Relaxed structures from a DFT study of interstitial H in amorphous In-Si oxide (In:Si = 14:1)

They can include metastable forms and reference structures, such as a clean host or a free molecule. Learned potentials proposed many of the starting structures, and made any amorphous part.

A periodic cell (HIn56O92Si4, charge +1), relaxed in r2SCAN:
153
Lattice="12.5791 0 0 0 12.5791 0 0 0 12.5791" pbc="T T T"
In 2.335 10.5 0.054
O 3.021 4.902 0.154
In 9.537 7.278 0.197
O 6.206 8.78 0.175
O 0.365 9.853 0.21
O 7.528 6.321 0.289
In 8.457 4.277 0.402
O 12.155 4.69 0.623
In 7.597 0.505 0.815
O 5.425 0.143 0.945
In 0.308 0.69 0.93
In 3.627 1.374 1.031
O 11.082 1.938 1.147
O 1.635 2.378 1.175
O 3.76 7.211 1.222
O 7.415 10.753 1.212
O 7.7 2.58 1.269
O 11.129 7.829 1.387
O 9.71 5.399 1.537
In 0.187 6.483 1.496
O 4.6 3.288 1.564
In 5.255 10.629 1.622
O 10.594 10.901 1.594
In 6.391 7.289 1.774
O 3.158 10.223 1.953
In 12.185 9.587 2.249
In 11.177 3.97 2.401
O 8.327 8.098 2.425
In 6.431 3.439 2.659
O 1.574 5.331 2.657
In 3.5 4.818 2.759
O 1.018 8.048 2.792
O 5.318 8.725 2.841
In 8.92 10.271 2.832
O 8.44 12.576 2.796
O 0.006 0.522 2.942
O 3 0.762 2.887
In 10.367 0.868 2.913
O 5.462 5.605 2.879
In 3.136 8.273 2.996
In 9.97 7.187 3.339
O 11.587 5.921 3.413
In 1.514 2.092 3.524
O 9.795 2.768 3.494
O 0.872 10.838 3.481
O 5.237 11.407 3.666
In 3.024 11.495 3.687
O 10.656 9.259 3.795
O 7.649 4.631 3.905
O 6.113 1.906 3.976
O 12.479 3.246 3.976
O 3.066 3.355 4.401
In 0.832 6.449 4.398
Si 0.122 11.95 4.449
In 6.91 12.567 4.409
O 2.966 6.749 4.58
O 7.694 10.417 4.602
O 11.086 12.326 4.616
In 5.668 9.539 4.74
O 3.301 9.68 4.725
In 6.313 5.83 4.924
O 1.314 0.386 5.087
In 8.712 3.319 5.17
O 9.613 7.519 5.506
In 5.012 2.418 5.663
O 5.57 7.62 5.662
O 9.939 4.952 5.841
O 0.068 10.829 5.843
In 11.701 3.654 5.878
O 0.248 7.955 5.86
In 11.05 9.203 5.87
O 8.395 0.198 5.991
In 1.711 9.591 6.049
O 4.947 4.619 6.06
O 0.423 5.265 6.099
O 5.645 0.44 6.281
In 2.335 3.937 6.306
O 10.197 2.37 6.418
In 10.48 0.36 6.536
O 7.11 3.04 6.453
Si 9.25 6.275 6.506
In 3.761 6.901 6.541
O 7.649 6.004 6.657
O 5.977 10.029 6.734
In 8.061 10.646 6.819
O 10.139 10.843 6.943
O 0.713 2.708 7.024
O 3.434 2.232 7.093
In 1.577 0.659 7.194
O 2.755 11.4 7.263
In 7.397 1.243 7.545
O 2.538 5.526 7.566
O 2.586 8.485 7.579
In 12.35 6.64 7.658
In 6.184 4.559 7.845
In 5.047 11.608 7.769
O 12.11 0.223 7.941
O 10.009 6.536 7.953
In 6.204 8.302 8.097
O 11.486 8.755 8.07
O 8.221 8.889 8.05
O 5.067 6.482 8.244
O 7.17 11.851 8.41
In 11.628 10.845 8.547
H 1.692 7.741 8.643
O 6.047 2.438 8.746
O 11.716 4.703 8.689
In 2.705 10.131 8.988
In 0.483 3.179 9.109
O 4.758 9.734 9.096
O 8.851 1.403 9.189
O 1.881 1.465 9.194
O 7.789 4.692 9.245
In 3.976 2.097 9.255
O 1.138 7.179 9.282
In 9.748 8.459 9.412
In 9.882 4.953 9.535
In 3.118 5.698 9.524
O 4.271 12.556 9.463
O 0.836 10.874 9.689
O 4.457 4.136 9.843
O 10.024 10.772 9.954
O 6.513 7.908 10.174
In 8.343 12.118 10.166
In 7.527 2.717 10.27
O 1.693 4.337 10.334
In 0.935 0.248 10.547
O 9.277 6.611 10.718
In 7.109 6.109 10.772
O 2.561 9.206 10.915
O 12.461 2.296 10.966
O 11.161 8.588 11.048
In 4.829 8.851 11.025
In 0.599 8.423 11.052
O 9.446 3.47 11.219
O 3.9 6.818 11.191
O 6.952 10.804 11.186
O 6.95 0.98 11.302
In 5.207 12.424 11.313
O 4.056 1.85 11.558
In 10.542 1.663 11.686
O 6.68 4.174 11.66
O 11.888 12.432 11.805
In 4.673 3.798 11.96
O 9.265 0.025 12.103
In 10.729 10.607 12.054
O 4.394 10.651 12.133
In 1.108 3.773 12.244
O 8.88 9.226 12.179
O 1.446 6.965 12.381
Si 7.412 9.844 12.399
O 2.039 12.563 12.416
Si 3.014 6.537 12.547

A periodic cell (HIn56O92Si4, charge +1), relaxed in HSE06:
153
Lattice="12.5791 0 0 0 12.5791 0 0 0 12.5791" pbc="T T T"
In 2.337 10.495 0.065
O 3.043 4.906 0.178
O 6.196 8.8 0.184
O 0.391 9.829 0.22
O 7.499 6.307 0.294
In 9.48 7.272 0.264
In 8.435 4.259 0.394
O 12.193 4.686 0.684
In 7.594 0.502 0.805
In 0.307 0.699 0.947
O 5.435 0.12 0.951
In 3.624 1.343 1.046
O 11.084 1.932 1.156
O 1.643 2.373 1.176
O 3.748 7.267 1.183
O 7.43 10.744 1.213
O 7.671 2.574 1.258
O 11.131 7.814 1.375
O 9.7 5.371 1.506
In 0.198 6.493 1.521
O 4.604 3.252 1.573
In 5.268 10.611 1.616
O 10.583 10.852 1.563
In 6.373 7.289 1.766
O 3.182 10.211 1.945
In 12.185 9.586 2.236
In 11.171 3.989 2.415
O 8.351 8.071 2.393
In 6.425 3.389 2.675
In 3.499 4.746 2.722
O 1.632 5.412 2.682
O 8.45 0.001 2.788
O 1.011 8.066 2.807
O 5.321 8.717 2.839
In 8.923 10.276 2.822
O 12.573 0.55 2.949
O 2.978 0.751 2.892
In 10.363 0.89 2.922
O 5.432 5.598 2.853
In 3.135 8.258 3.003
In 10.004 7.226 3.349
O 11.597 5.94 3.413
O 0.873 10.875 3.426
O 9.789 2.783 3.47
In 1.502 2.078 3.557
O 5.252 11.389 3.661
In 3.035 11.481 3.657
O 10.654 9.274 3.791
O 7.614 4.592 3.896
O 6.077 1.868 3.983
O 12.489 3.272 3.976
O 3.031 3.366 4.401
In 0.838 6.455 4.424
Si 0.124 11.95 4.431
In 6.916 12.552 4.41
O 7.698 10.41 4.596
O 11.082 12.302 4.588
O 2.921 6.853 4.662
In 5.678 9.532 4.737
O 3.292 9.706 4.716
In 6.296 5.821 4.878
O 1.28 0.401 5.102
In 8.747 3.343 5.161
O 9.636 7.52 5.498
O 5.567 7.601 5.589
In 5.045 2.405 5.694
O 9.985 4.953 5.819
O 0.09 10.802 5.792
In 11.741 3.653 5.889
O 0.217 7.952 5.876
In 11.055 9.221 5.867
O 8.388 0.18 5.997
O 4.995 4.582 6.031
In 1.712 9.553 6.024
O 0.448 5.274 6.135
O 5.659 0.431 6.3
In 2.359 3.933 6.325
O 10.237 2.353 6.352
O 7.164 3.013 6.434
In 10.475 0.345 6.494
Si 9.281 6.266 6.481
O 7.688 5.969 6.593
In 3.8 6.923 6.571
O 5.982 10.006 6.743
In 8.06 10.642 6.829
O 10.134 10.836 6.928
O 3.446 2.229 7.086
O 0.735 2.722 7.053
In 1.56 0.645 7.209
O 2.767 11.414 7.284
In 7.391 1.234 7.547
O 2.635 5.504 7.58
O 2.577 8.49 7.577
In 12.308 6.648 7.658
In 6.282 4.589 7.77
In 5.047 11.597 7.77
O 12.091 0.204 7.883
O 10.023 6.531 7.934
O 11.466 8.779 8.074
O 8.219 8.902 8.095
O 5.174 6.484 8.191
In 6.213 8.335 8.162
O 7.174 11.843 8.407
H 1.668 7.726 8.64
In 11.613 10.859 8.558
O 6.051 2.517 8.713
O 11.691 4.687 8.705
In 2.681 10.123 8.973
In 0.458 3.168 9.129
O 4.735 9.741 9.112
O 8.81 1.413 9.176
O 1.873 1.464 9.205
In 3.988 2.1 9.232
O 7.809 4.723 9.252
O 1.107 7.17 9.262
In 9.759 8.486 9.431
O 4.338 0.022 9.451
In 9.886 4.976 9.566
In 3.051 5.648 9.562
O 0.842 10.933 9.656
O 4.356 4.091 9.914
O 10.016 10.813 9.955
O 6.466 7.899 10.219
In 8.331 12.14 10.167
In 7.516 2.73 10.254
O 1.598 4.364 10.369
In 0.945 0.255 10.579
O 9.289 6.634 10.74
In 7.123 6.116 10.775
O 2.533 9.223 10.905
O 12.449 2.28 10.977
O 11.192 8.662 11.011
In 4.792 8.852 11.041
In 0.603 8.403 11.075
O 9.435 3.46 11.223
O 3.842 6.821 11.163
O 6.962 10.823 11.199
O 6.94 0.996 11.294
In 5.207 12.431 11.319
O 4.058 1.815 11.597
O 6.666 4.179 11.64
In 10.544 1.668 11.714
O 11.895 12.43 11.831
In 4.674 3.759 11.979
In 10.732 10.609 12.039
O 9.255 0.056 12.095
O 4.384 10.658 12.122
O 8.869 9.206 12.158
In 1.102 3.765 12.27
O 1.429 6.938 12.383
Si 7.414 9.845 12.395
O 2.024 12.55 12.441
Si 3.004 6.538 12.546

A periodic cell (HIn56O92Si4, charge +1), relaxed in r2SCAN:
153
Lattice="12.5791 0 0 0 12.5791 0 0 0 12.5791" pbc="T T T"
In 2.328 10.493 0.012
O 6.274 8.684 0.147
O 0.312 9.889 0.181
In 8.57 4.231 0.408
O 7.794 6.312 0.372
In 7.559 0.516 0.812
O 5.37 0.186 0.928
In 0.335 0.721 0.928
In 3.632 1.493 1.037
O 1.581 2.446 1.13
O 11.108 1.98 1.166
O 7.378 10.739 1.206
O 7.663 2.594 1.257
O 10.143 5.13 1.31
In 0.138 6.45 1.421
O 3.762 6.921 1.393
O 11.107 7.823 1.415
O 4.545 3.426 1.532
In 5.245 10.651 1.595
O 10.604 10.994 1.657
In 6.498 7.281 1.809
O 3.128 10.236 1.91
In 12.206 9.602 2.244
O 1.421 5.182 2.516
In 6.407 3.49 2.64
In 11.048 3.901 2.736
O 1.018 8.016 2.746
O 8.267 8.13 2.661
In 10.351 0.75 2.826
In 3.477 4.995 2.824
O 5.308 8.756 2.755
In 8.893 10.294 2.845
O 8.376 12.559 2.776
O 0.031 0.568 2.948
O 2.939 0.852 2.85
O 5.564 5.601 2.901
In 3.136 8.303 2.948
O 11.534 5.939 3.403
In 9.991 7.288 3.399
O 9.672 2.581 3.528
O 0.887 10.856 3.481
In 1.462 2.193 3.566
O 5.228 11.452 3.626
In 3.038 11.566 3.616
O 10.684 9.311 3.796
O 7.753 4.602 3.872
O 6.062 1.957 3.969
O 12.408 3.279 4.196
In 0.806 6.407 4.316
In 6.879 0.036 4.415
O 3.017 3.45 4.397
O 2.979 6.634 4.422
Si 0.132 11.995 4.428
O 3.35 9.71 4.636
O 7.678 10.467 4.604
O 11.088 12.332 4.586
In 5.689 9.557 4.682
In 6.439 5.816 4.923
O 1.363 0.397 5.059
In 8.69 3.269 5.219
O 5.574 7.616 5.494
O 9.702 7.561 5.566
In 5.013 2.465 5.69
O 0.355 8.067 5.659
O 9.895 4.971 5.82
O 0.082 10.912 5.845
In 11.113 9.224 5.875
In 1.758 9.714 5.921
O 8.361 0.222 5.999
O 4.957 4.7 6.05
O 0.475 5.371 6.127
In 11.646 3.792 6.234
O 5.605 0.444 6.286
In 2.3 3.977 6.329
O 10.154 2.372 6.446
In 3.864 6.849 6.426
In 10.462 0.38 6.498
O 7.054 3.061 6.49
Si 9.279 6.308 6.539
O 7.663 6.094 6.655
O 5.979 10.001 6.709
In 8.06 10.66 6.803
O 10.148 10.854 6.928
O 0.764 2.662 6.969
O 3.458 2.329 7.122
In 1.56 0.597 7.164
O 2.752 11.336 7.254
O 2.455 8.4 7.407
O 2.551 5.639 7.542
In 7.342 1.238 7.574
In 0.636 7.046 7.575
In 5.03 11.572 7.786
O 12.086 0.262 7.941
In 6.078 4.586 7.933
O 9.965 6.493 8.01
O 11.662 8.778 8.023
O 8.29 8.913 8.03
In 6.287 8.289 8.077
O 5.085 6.567 8.174
O 7.148 11.82 8.407
O 11.466 4.158 8.471
In 11.601 10.879 8.542
O 6.001 2.431 8.798
In 2.64 9.938 8.903
O 4.719 9.683 9.036
In 0.402 2.947 9.063
O 1.87 1.32 9.16
O 8.797 1.365 9.194
In 3.912 2.16 9.271
O 7.732 4.669 9.259
In 9.877 8.312 9.268
In 9.843 4.841 9.427
O 4.293 0.024 9.454
In 3.004 5.762 9.579
O 1.123 6.934 9.602
O 0.81 10.792 9.668
O 4.506 4.287 9.778
O 10.057 10.763 9.984
O 1.804 4.057 10.108
O 6.571 7.886 10.156
In 8.333 12.077 10.163
In 7.5 2.703 10.295
In 0.954 0.14 10.559
O 9.32 6.51 10.646
In 7.179 6.115 10.831
O 2.576 9.238 10.892
O 12.488 2.211 11.01
In 0.608 8.433 11.013
In 4.893 8.87 10.984
O 11.132 8.47 11.051
O 9.429 3.389 11.191
O 6.98 10.733 11.175
O 6.934 0.949 11.319
O 3.965 6.895 11.271
In 5.16 12.453 11.31
H 0.068 5.729 11.425
O 4.022 1.952 11.541
In 10.54 1.637 11.707
O 6.706 4.222 11.718
O 11.895 12.419 11.836
In 4.688 3.895 11.919
O 9.255 0.008 12.123
In 1.191 3.664 12.068
O 4.43 10.633 12.128
In 10.706 10.64 12.082
O 12.333 5.221 12.193
O 8.945 9.242 12.308
Si 7.44 9.802 12.411
O 2.064 12.567 12.412
O 2.917 4.924 12.489
O 1.553 7.217 12.536
In 9.771 7.274 12.546
Si 3.03 6.559 12.576

A periodic cell (HIn56O92Si4, charge +1), relaxed in HSE06:
153
Lattice="12.5791 0 0 0 12.5791 0 0 0 12.5791" pbc="T T T"
In 2.316 10.497 0.019
O 6.27 8.711 0.149
O 0.308 9.873 0.172
O 7.811 6.342 0.34
In 8.547 4.245 0.417
In 7.549 0.53 0.815
O 5.37 0.179 0.939
In 0.343 0.726 0.955
In 3.637 1.496 1.061
O 1.585 2.437 1.133
O 11.114 1.974 1.189
O 7.634 2.605 1.246
O 7.378 10.743 1.211
O 10.059 5.11 1.414
O 3.721 6.938 1.383
O 11.102 7.804 1.383
In 0.149 6.456 1.462
O 4.537 3.422 1.552
In 5.251 10.648 1.591
O 10.589 10.963 1.646
In 6.521 7.304 1.795
O 3.142 10.226 1.895
In 12.202 9.599 2.228
O 1.455 5.21 2.54
In 6.391 3.456 2.651
O 8.28 8.128 2.659
O 5.313 8.762 2.743
In 10.345 0.755 2.832
In 11.033 3.906 2.771
In 3.491 5.005 2.841
O 1.02 8.031 2.751
In 8.892 10.291 2.847
O 8.377 12.56 2.775
O 2.924 0.846 2.857
O 5.581 5.615 2.851
In 3.141 8.302 2.95
O 0.028 0.597 2.964
O 11.57 5.96 3.392
In 10.014 7.287 3.363
O 0.888 10.892 3.415
O 9.675 2.566 3.535
In 1.465 2.189 3.602
O 5.232 11.441 3.628
In 3.043 11.555 3.583
O 10.691 9.299 3.78
O 7.718 4.546 3.876
O 6.029 1.926 3.973
O 12.417 3.295 4.197
In 0.832 6.399 4.331
In 6.881 0.026 4.421
O 2.997 3.467 4.409
O 2.995 6.648 4.434
Si 0.138 11.997 4.399
O 3.341 9.725 4.619
O 7.677 10.463 4.606
O 11.087 12.303 4.557
In 5.697 9.556 4.677
In 6.449 5.824 4.867
O 1.341 0.402 5.074
In 8.716 3.266 5.218
O 5.581 7.606 5.421
O 9.738 7.538 5.54
In 5.039 2.457 5.708
O 0.382 8.064 5.664
O 9.957 4.949 5.767
O 0.1 10.883 5.783
In 11.137 9.22 5.852
In 1.781 9.72 5.925
O 8.355 0.202 6.009
O 5.007 4.69 6.007
O 0.511 5.367 6.149
In 11.677 3.769 6.241
O 5.617 0.437 6.309
O 10.187 2.345 6.406
In 2.324 3.98 6.352
In 3.926 6.833 6.427
In 10.46 0.354 6.455
O 7.09 3.027 6.474
Si 9.323 6.272 6.49
O 7.716 6.018 6.578
O 5.984 9.982 6.721
In 8.066 10.65 6.811
O 10.151 10.833 6.905
O 0.792 2.67 6.996
O 3.488 2.352 7.122
In 1.531 0.58 7.181
O 2.749 11.34 7.273
O 2.49 8.415 7.397
In 0.692 7.063 7.55
In 7.339 1.227 7.584
O 2.614 5.647 7.554
In 6.196 4.61 7.835
In 5.042 11.566 7.795
O 12.072 0.233 7.885
O 9.973 6.451 7.976
O 11.659 8.793 8.002
O 5.217 6.553 8.103
In 6.288 8.337 8.147
O 8.296 8.909 8.062
O 7.164 11.807 8.407
O 11.417 4.083 8.47
In 11.58 10.882 8.549
O 6.015 2.507 8.773
In 2.623 9.938 8.907
In 0.381 2.93 9.079
O 4.701 9.693 9.063
O 1.867 1.325 9.173
O 8.749 1.391 9.199
In 9.911 8.253 9.212
In 3.945 2.163 9.252
O 7.742 4.684 9.267
O 4.353 0.063 9.444
In 9.836 4.822 9.426
In 2.921 5.722 9.62
O 1.126 6.985 9.565
O 0.811 10.842 9.639
O 4.389 4.246 9.839
O 10.079 10.862 10.009
O 1.644 4.136 10.153
O 6.519 7.879 10.196
In 8.327 12.11 10.174
In 7.479 2.719 10.304
In 0.948 0.151 10.585
O 9.333 6.507 10.622
In 7.189 6.12 10.822
O 2.541 9.259 10.897
O 12.472 2.195 11.018
In 0.592 8.423 11.025
O 11.12 8.478 11
In 4.851 8.867 11.011
O 9.41 3.392 11.215
O 6.982 10.769 11.184
O 6.917 0.968 11.325
O 3.906 6.902 11.262
In 5.152 12.466 11.325
H 12.546 5.673 11.536
O 4.025 1.928 11.575
O 6.681 4.248 11.711
In 10.541 1.658 11.752
In 4.671 3.878 11.932
O 11.903 12.432 11.881
O 9.243 0.052 12.135
In 1.167 3.655 12.103
O 4.419 10.642 12.124
In 10.689 10.685 12.081
O 12.29 5.165 12.316
O 8.938 9.272 12.289
Si 7.434 9.827 12.407
O 2.047 12.556 12.425
O 2.908 4.914 12.499
O 1.507 7.173 12.515
In 9.76 7.326 12.505
Si 2.998 6.547 12.577

A periodic cell (HIn56O92Si4, charge -1), relaxed in r2SCAN:
153
Lattice="12.5791 0 0 0 12.5791 0 0 0 12.5791" pbc="T T T"
O 2.903 4.864 0.027
Si 2.99 6.495 0.026
In 9.64 7.273 0.047
In 2.307 10.505 0.036
O 6.183 8.804 0.197
O 0.353 9.826 0.228
O 7.575 6.364 0.293
In 8.447 4.298 0.46
O 12.143 4.638 0.726
In 7.569 0.532 0.821
In 0.304 0.681 0.948
O 5.384 0.191 0.958
In 3.609 1.474 1.069
O 11.095 1.861 1.167
O 1.594 2.384 1.19
O 7.378 10.79 1.231
O 7.586 2.605 1.253
O 3.728 7.019 1.358
O 11.111 7.832 1.385
In 0.162 6.459 1.527
O 4.542 3.406 1.596
O 9.721 5.448 1.561
In 5.236 10.666 1.601
O 10.599 10.929 1.629
In 6.434 7.317 1.784
O 3.139 10.262 1.933
In 12.181 9.582 2.259
In 11.178 3.992 2.508
O 8.236 8.145 2.619
In 6.387 3.484 2.671
O 1.547 5.26 2.685
O 8.409 0.02 2.81
O 1.036 8.041 2.777
O 5.288 8.766 2.796
In 8.912 10.293 2.849
O 3.007 0.876 2.937
In 10.356 0.867 2.921
In 3.528 4.984 2.916
O 5.542 5.642 2.904
O 0.05 0.558 2.985
In 3.136 8.317 2.986
O 9.694 2.774 3.336
In 9.939 7.19 3.317
O 11.584 5.965 3.431
O 0.887 10.844 3.491
In 1.481 2.21 3.557
O 5.241 11.458 3.644
In 3.039 11.58 3.647
O 10.654 9.261 3.788
O 7.716 4.638 3.858
O 6.088 1.948 3.991
O 12.428 3.298 4.134
In 6.891 0.032 4.428
In 0.847 6.409 4.381
Si 0.129 11.992 4.426
O 3.073 3.426 4.465
O 3.03 6.705 4.523
O 7.682 10.458 4.612
O 11.069 12.291 4.571
In 5.688 9.575 4.704
O 3.355 9.745 4.665
In 6.467 5.889 4.896
O 1.357 0.377 5.09
In 8.748 3.316 5.112
O 9.694 7.522 5.543
O 5.631 7.651 5.551
In 5.025 2.491 5.693
O 0.349 8.079 5.667
O 9.953 4.953 5.808
O 0.055 10.897 5.844
In 11.08 9.196 5.859
In 1.75 9.731 5.928
O 8.349 0.174 6.033
O 5.044 4.715 6.024
O 10.221 2.264 6.131
In 11.677 3.735 6.176
O 0.498 5.369 6.187
O 5.603 0.467 6.303
O 7.149 3.04 6.434
In 2.316 3.969 6.376
In 10.459 0.32 6.508
In 3.929 6.817 6.492
O 7.731 6.024 6.644
Si 9.35 6.275 6.554
O 5.945 10.034 6.733
In 8.038 10.665 6.826
O 10.134 10.818 6.936
O 0.795 2.656 6.985
O 3.489 2.327 7.139
In 1.555 0.617 7.201
O 2.73 11.344 7.293
O 2.487 8.4 7.376
In 7.341 1.25 7.578
O 2.608 5.614 7.595
In 0.625 7.081 7.564
In 6.352 4.626 7.813
In 4.983 11.595 7.794
O 12.073 0.25 7.944
O 10.043 6.517 8.012
O 11.656 8.793 8.021
O 8.25 8.916 8.033
In 6.242 8.354 8.139
O 5.238 6.511 8.175
O 11.264 3.876 8.321
O 7.115 11.835 8.424
In 11.608 10.869 8.56
O 6.056 2.567 8.767
In 2.577 9.878 8.926
In 0.314 2.988 9.105
O 4.655 9.713 9.066
O 1.861 1.402 9.192
O 8.812 1.363 9.175
In 3.958 2.191 9.264
O 7.9 4.707 9.291
In 9.842 8.363 9.295
O 4.338 0.099 9.447
O 1.191 7.081 9.535
In 10.101 5.005 9.629
In 2.875 5.711 9.662
O 0.833 10.85 9.665
O 4.314 4.215 9.897
O 10.01 10.764 9.946
O 6.458 7.952 10.209
In 8.313 12.101 10.166
In 7.568 2.757 10.287
O 1.515 4.215 10.256
In 0.951 0.191 10.579
O 9.153 6.772 10.647
H 11.429 5.316 10.775
In 7.11 6.138 10.752
O 2.537 9.201 10.948
In 4.788 8.878 11.035
O 12.455 2.175 11.051
In 0.566 8.343 11.091
O 11.124 8.585 11.063
O 6.945 10.792 11.196
O 6.946 0.994 11.307
O 3.893 6.845 11.283
In 5.168 12.497 11.328
O 9.366 3.338 11.37
O 4.041 1.892 11.593
In 10.513 1.601 11.734
O 6.652 4.232 11.665
O 11.89 12.355 11.83
In 4.658 3.853 11.974
In 10.689 10.594 12.067
O 4.379 10.694 12.117
O 9.234 12.544 12.122
In 1.011 3.738 12.214
O 8.883 9.259 12.316
Si 7.4 9.859 12.428
O 2.039 12.568 12.441
O 1.446 6.999 12.49

A periodic cell (HIn56O92Si4, charge -1), relaxed in HSE06:
153
Lattice="12.5791 0 0 0 12.5791 0 0 0 12.5791" pbc="T T T"
O 2.902 4.865 0.027
Si 2.977 6.494 0.022
In 2.312 10.501 0.041
In 9.589 7.257 0.097
O 6.182 8.809 0.199
O 0.382 9.799 0.232
O 7.556 6.348 0.304
In 8.431 4.275 0.471
In 7.561 0.534 0.819
O 12.165 4.639 0.762
O 5.383 0.177 0.969
In 0.305 0.678 0.966
In 3.612 1.476 1.092
O 11.096 1.844 1.179
O 1.595 2.371 1.185
O 7.383 10.783 1.233
O 7.554 2.602 1.266
O 3.717 7.048 1.336
O 11.115 7.816 1.363
O 9.708 5.433 1.545
In 0.175 6.47 1.533
O 4.53 3.402 1.614
In 5.248 10.657 1.599
O 10.584 10.87 1.598
In 6.433 7.325 1.787
O 3.161 10.248 1.921
In 12.184 9.578 2.24
In 11.186 4.021 2.524
O 8.26 8.133 2.596
In 6.361 3.454 2.691
O 1.572 5.307 2.687
O 8.416 0.029 2.807
O 1.037 8.052 2.784
O 5.293 8.768 2.795
In 8.917 10.295 2.84
O 2.988 0.864 2.94
In 10.347 0.903 2.936
In 3.53 4.977 2.942
O 5.534 5.647 2.892
O 0.042 0.593 2.994
In 3.14 8.306 2.986
O 9.708 2.805 3.332
In 9.969 7.225 3.32
O 11.592 5.987 3.427
O 0.889 10.888 3.422
In 1.479 2.2 3.588
O 5.246 11.447 3.648
In 3.043 11.562 3.612
O 10.665 9.266 3.783
O 7.676 4.594 3.869
O 6.057 1.924 4.009
O 12.449 3.329 4.134
In 6.893 0.024 4.431
In 0.856 6.411 4.388
Si 0.132 12 4.395
O 3.049 3.443 4.475
O 3.031 6.715 4.542
O 11.065 12.276 4.536
O 3.34 9.752 4.65
O 7.685 10.457 4.605
In 5.695 9.575 4.702
In 6.461 5.885 4.877
O 1.326 0.394 5.1
In 8.776 3.336 5.117
O 9.73 7.521 5.539
O 5.621 7.642 5.493
In 5.056 2.491 5.727
O 0.369 8.081 5.676
O 9.995 4.952 5.804
In 11.106 9.206 5.849
O 0.074 10.878 5.78
In 1.767 9.735 5.937
O 8.345 0.166 6.036
O 5.08 4.7 6.014
O 10.256 2.25 6.08
In 11.705 3.725 6.182
O 0.526 5.376 6.2
O 5.618 0.468 6.329
O 7.189 3.026 6.435
In 2.332 3.977 6.395
In 10.454 0.303 6.461
Si 9.378 6.272 6.536
In 3.961 6.814 6.497
O 7.766 6.004 6.591
O 5.956 10.02 6.738
In 8.045 10.659 6.832
O 10.135 10.808 6.91
O 0.818 2.666 7.008
O 3.515 2.358 7.141
In 1.512 0.599 7.21
O 2.734 11.357 7.292
O 2.49 8.422 7.394
In 7.343 1.246 7.585
O 2.651 5.622 7.61
In 0.655 7.101 7.557
In 6.417 4.637 7.778
In 5.004 11.595 7.801
O 12.046 0.224 7.889
O 10.035 6.512 8.008
O 11.65 8.81 8.006
O 5.327 6.519 8.111
O 8.254 8.928 8.069
In 6.252 8.381 8.184
O 11.258 3.85 8.312
O 7.128 11.827 8.419
In 11.585 10.872 8.57
O 6.061 2.613 8.755
In 2.58 9.915 8.925
In 0.295 2.974 9.12
O 4.654 9.726 9.079
O 1.844 1.389 9.194
O 8.768 1.375 9.18
In 3.967 2.19 9.244
O 7.916 4.718 9.304
In 9.859 8.348 9.291
O 4.374 0.122 9.443
O 1.151 7.062 9.532
In 10.095 4.999 9.602
O 0.836 10.903 9.623
In 2.803 5.679 9.691
O 4.226 4.182 9.931
O 10.006 10.829 9.948
O 6.413 7.92 10.23
In 8.298 12.119 10.175
In 7.55 2.759 10.295
O 1.436 4.221 10.287
In 0.943 0.194 10.604
O 9.17 6.79 10.672
H 11.384 5.24 10.781
In 7.137 6.138 10.763
O 2.518 9.225 10.928
O 11.152 8.656 11.004
In 4.766 8.873 11.043
O 12.436 2.153 11.054
In 0.571 8.34 11.094
O 6.952 10.797 11.202
O 6.925 0.995 11.313
O 3.843 6.852 11.261
In 5.153 12.504 11.342
O 9.328 3.295 11.405
O 4.042 1.876 11.628
O 6.628 4.239 11.655
In 10.509 1.595 11.767
O 11.893 12.344 11.863
In 4.644 3.839 11.979
In 10.676 10.594 12.049
O 4.378 10.691 12.11
O 9.216 12.562 12.127
In 1 3.723 12.238
O 8.875 9.245 12.304
Si 7.401 9.859 12.426
O 1.43 6.986 12.482
O 2.024 12.551 12.45
